First-principles data

At the PBEsol ΔSCF on r2SCAN+rVV10 geometries level, an N atom (in C6H18N3Si; bonded to 2 C and Si, and to Si of the surface; N-C 1.49 Å, N-Si 2.09 Å, N-surface Si 1.80 Å) of reacted SiH(NMe2)3 (split into C6H18N3Si (on N and Si) and H (on N)) on clean (0001) surface of β-Si3N4 (coverage 0.67 per nm²) (remark: its lab check passed, but had no case like this; the surface is metastable, as it has a lower form; other products may be lower) shows a N 1s BE (vs. E_vac of the adsorbate-free surface, one-point calibration to experiment) of 405.09 eV and a N 1s chemical shift referenced to the substrate's own N 1s line of 2.27 eV.
According to LAK on r2SCAN geometries, an O atom (bonded to 1 Ga and 3 Zn at 1.97 to 2.00 Å) in amorphous Ga-Zn oxide (Ga:Zn = 1:2) (defect-free, quenched sample 6) (remark: such values missed their lab check; a learned potential made the glass) has a ¹⁷O C_Q of -1.87 MHz.
According to optB88-vdW//rev-vdW-DF2, the reaction Al(acac)Cl* → AlCl* + acac* on Al-terminated NiAl(100) (acac: acetylacetonate) (remark: the same calculation in rev-vdW-DF2 missed its lab check; the saddle has no imaginary mode on a rigid slab) has an activation barrier relative to the adsorbed reactant of 1.03 eV.
At the PBEsol ΔSCF on r2SCAN+rVV10 geometries level, a C atom (bonded to O and Co; one of 2 alike) of intact adsorbed CoCp(CO)2 on bare MgO(100) (coverage 0.71 per nm²) (remark: its lab check passed, but had no case like this; less sure, as electrons probably drifted into a level that the hole pulls down) shows a C 1s BE (vs. E_vac of the adsorbate-free surface, one-point calibration to experiment) of 292.47 eV.
At the HSE06+D3(BJ) level, (V_O + H) near the interface of monolayer WS2 with an overlying amorphous HfO2 film (1.1 Å into the amorphous HfO2 from interface 1) (remark: one site in one model; one charge is only metastable; the passivant doesn't stay bonded at the defect; includes a wider rearrangement of the stack; this method missed its lab check) shows a defect level (+3/+2) above the valence band edge of monolayer WS2 of 3.84 eV.
At the r2SCAN on HSE06 geometries level, Ca_{Zr}-V_{O} in monoclinic zirconium dioxide in P2_1/c (charge +1, spin 1/2, on the O site with 3 Zr at a mean 2.09 Å, about C1 symmetry, nucleus: O with 2 Zr at 1.98 to 2.08 Å and 1 Ca at 2.27 Å, 2.83 Å from the atom with the most spin) (remark: this charge is never the stable one; in a test radical the isotropic part was over 25% off the all-electron value) shows an a_iso(¹⁷O) of -9.12 MHz and a ¹⁷O anisotropic HFCC A_aniso (A∥ = A_iso + 2A_aniso) of -8.23 MHz.
According to ωB97M-V//ωB97X-D3(BJ), the gas-phase protolysis Ir(acac)(cod) + H2O2 → Ir(OOH)(cod) + Hacac (Hacac: acetylacetone (enol), acac: acetylacetonate, cod: 1,5-cyclooctadiene) has an Eckart transmission coefficient for the highest-energy transition state at 100 °C of 1, an Eckart transmission coefficient for the highest-energy transition state at 200 °C of 1, an Eckart transmission coefficient for the highest-energy transition state at 300 °C of 1 and an Eckart transmission coefficient for the highest-energy transition state at 400 °C of 1.
At the r2SCAN+rVV10 level, the reaction Si-CH3 + HBr → Si-Br + CH4 of one molecule with one Si-CH3 bond in porous organosilicate glass (SiCOH) with two methyl groups to three Si (modelled as Si27C18O45H54) (at one 1.84 Å bond picked as typical, with the attacked Si bonded to 3 O and 1 C, and the leaving C to 3 H and 1 Si at angles of 110°, 111° and 112° to the bond, at the transition state) (remark: the glass is a bond-switching model) shows a q_Bader(attacked Si) of 3.14 e, a net atomic charge of the leaving C from Bader analysis of -0.25 e, a Bader charge q of the Br from the incoming molecule of -0.69 e and a q_Bader(transferred H) of -0.09 e.
At the PBEsol + non-self-consistent spin-orbit coupling on rescaled r2SCAN geometries level, a free-standing 0.78 nm thick (10-10) film of tantalum disilicide (TaSi2) in P6_222 (11 atomic layers, both faces Si-terminated and cut 0.66 Å above the next Si layer, 300 K, current along [1-210]) (remark: not checked against measurements) shows a ballistic conductance per unit width G/W of 2.69 G₀/nm, a ballistic conductance per unit cross-sectional area of 0.267 ×10¹⁵ S/m², a ballistic conductance per area normalized to the bulk value of 0.719 and an electrical conductivity normalized to the bulk value for the same constant relaxation time of 0.409.
According to PW6B95-D3(BJ)//ωB97X-D3(BJ), the gas-phase ligand exchange Ni(tmeda)Cl2 + AlI3 → Ni(tmeda)ClI + AlClI2 (tmeda: tetramethylethylenediamine) (remark: not checked against measurements) has a reaction enthalpy ΔHr (298 K) of -25.8 kJ mol⁻¹.
At the r2SCAN+rVV10 with HSE06 band edges level, the point defect Rh_{Al} in zinc-blende aluminum antimonide shows a lowest stable net charge of -2 e.
At the r2SCAN ΔSCF on HSE06 geometries level, an O atom (bonded to 1 Si at 1.59 Å and 1 Zn at 1.88 Å with an angle of 134°; 1.7 Å from the defect's centre; 0.7 Å into the amorphous InGaZnO4 from the interface) at interstitial H (charge +1; 2.5 Å into the amorphous InGaZnO4 from the interface) in a stack of bilayer of a-SiO2 on top of a-InGaZnO4 (remark: atoms' shifts narrowly missed their lab check; one small model of the interface) shows a XPS binding-energy shift of O 1s from the same atom's defect-free value of 0.52 eV.